orthorhombic Li2Mg in Cmcm, (1 0 0) facet, thickness t = 7.3 Å by PBEsol (remark: doubtful: it includes the strain energy of another functional's geometry) => γ_surf 0.6 J m⁻²